{"compound": "NiAuBa2Sb2", "space_group": "P-6m2, No. 187", "method": "GGA-PBEsol", "remark": "without LO-TO splitting", "highest Γ-point phonon frequency [1/cm]": 180}
{"compound": "SnAl2Mn3", "space_group": "Cmmm, No. 65", "method": "PET-OMat-S (machine-learned potential)", "remark": "without LO-TO splitting", "highest Γ-point phonon frequency [1/cm]": 333}
{"compound": "nickeline (NiAs)", "space_group": "P63/mmc", "system": "+1.5% biaxial strain in the (10-10) plane", "method": "PET-OMat-S (machine-learned potential)", "remark": "without LO-TO splitting", "highest Γ-point phonon frequency [1/cm]": 251}
{"compound": "AlNaTe2", "space_group": "I-42d, No. 122", "method": "PET-OMat-S (machine-learned potential)", "remark": "doubtful: it relaxed to a cell whose proportions differ from the given one's by over 8%; without LO-TO splitting", "highest Γ-point phonon frequency [1/cm]": 317}
{"compound": "CuAu7", "space_group": "Fmmm, No. 69", "method": "PET-OMat-S (machine-learned potential)", "remark": "without LO-TO splitting", "highest Γ-point phonon frequency [1/cm]": 144}
{"compound": "PbAgI3", "space_group": "Cmcm, No. 63", "method": "MACE-MPA-0 (machine-learned potential)", "remark": "without LO-TO splitting", "highest Γ-point phonon frequency [1/cm]": 111}
{"compound": "TiCaH5", "space_group": "Imma, No. 74", "method": "GGA-PBEsol", "remark": "without LO-TO splitting", "highest Γ-point phonon frequency [1/cm]": 1758}
{"compound": "Sn2Mn2Sc", "space_group": "I4/mmm, No. 139", "method": "MACE-MPA-0 (machine-learned potential)", "remark": "not the ground state; without LO-TO splitting", "highest Γ-point phonon frequency [1/cm]": 224}
{"compound": "Ga6PAs5", "space_group": "C2, No. 5", "method": "GFN1-xTB (tight binding)", "remark": "without LO-TO splitting", "highest Γ-point phonon frequency [1/cm]": 300}
{"compound": "AlVO4", "space_group": "I41/amd", "method": "PET-MAD-S 1.6+D3(BJ) (machine-learned potential)", "remark": "without LO-TO splitting", "highest Γ-point phonon frequency [1/cm]": 992}
{"compound": "AlMoV2", "space_group": "P42/mmc, No. 131", "method": "MACE-MPA-0 (machine-learned potential)", "remark": "without LO-TO splitting", "highest Γ-point phonon frequency [1/cm]": 355}
{"compound": "C12H10Cl2CdN2O4", "space_group": "P-1, No. 2", "method": "SevenNet-0+D3(BJ) (machine-learned potential)", "remark": "without LO-TO splitting", "highest Γ-point phonon frequency [1/cm]": 3220}
{"compound": "Al4CuNiCo2", "space_group": "Pmm2, No. 25", "method": "EAM (force field)", "remark": "without LO-TO splitting", "highest Γ-point phonon frequency [1/cm]": 338}
{"compound": "Li7Zn", "space_group": "Fm-3m, No. 225", "method": "AM05", "remark": "without LO-TO splitting", "highest Γ-point phonon frequency [1/cm]": 436}
{"compound": "Lu2Pb2O5", "space_group": "P4/mmm, No. 123", "method": "MACE-MPA-0 (machine-learned potential)", "remark": "without LO-TO splitting", "highest Γ-point phonon frequency [1/cm]": 704}
{"compound": "BiPdRh", "space_group": "P4/nmm, No. 129", "method": "GGA-PBEsol", "remark": "without LO-TO splitting", "highest Γ-point phonon frequency [1/cm]": 198}
{"compound": "C9Cl5N", "space_group": "P-1, No. 2", "method": "SevenNet-0+D3(BJ) (machine-learned potential)", "remark": "without LO-TO splitting", "highest Γ-point phonon frequency [1/cm]": 2123}
{"compound": "Li2LaRh", "space_group": "Cmcm", "method": "PET-MAD-S 1.6 (machine-learned potential)", "remark": "without LO-TO splitting", "highest Γ-point phonon frequency [1/cm]": 379}
{"compound": "Pb4CdSeTe4", "space_group": "Imm2, No. 44", "method": "SG4", "remark": "without LO-TO splitting", "highest Γ-point phonon frequency [1/cm]": 153}
{"compound": "Cu3AgPd2", "space_group": "Fddd, No. 70", "method": "MACE-MPA-0 (machine-learned potential)", "remark": "without LO-TO splitting", "highest Γ-point phonon frequency [1/cm]": 208}
{"compound": "In7Pt", "space_group": "Fm-3m, No. 225", "method": "MACE-MPA-0 (machine-learned potential)", "remark": "without LO-TO splitting", "highest Γ-point phonon frequency [1/cm]": 134}
{"compound": "PtRu", "space_group": "P4/mmm, No. 123", "system": "+2.25% shear strain between [001] and [100]", "method": "r²SCAN", "remark": "without LO-TO splitting", "highest Γ-point phonon frequency [1/cm]": 209}
{"compound": "NiMo2W2", "space_group": "P1, No. 1", "method": "EAM (force field)", "remark": "without LO-TO splitting", "highest Γ-point phonon frequency [1/cm]": 248}
{"compound": "CoTiGeSi", "space_group": "Pmn21, No. 31", "method": "MACE-MPA-0 (machine-learned potential)", "remark": "without LO-TO splitting", "highest Γ-point phonon frequency [1/cm]": 329}